DFT results

Calculations on LaY2ScS6 (R3) with r²SCAN+rVV10 yield an energy above hull of 95 meV/atom, a cohesive energy of 5.89 eV/atom and a density of 3.68 g/cm³.
Calculations on Li3LuAs2 (lithium lutetium arsenide) (P-3m1) with r²SCAN yield an electron density of states mass of 0.99 m_e, an effective density of conduction states at 300 K of 2.5e+19 per cm³, a distance to the next conduction band of 1.97 eV, a hole mass of 0.31 m_e, a hole density of states mass of 0.49 m_e and an effective density of valence states at 300 K of 8.6e+18 per cm³.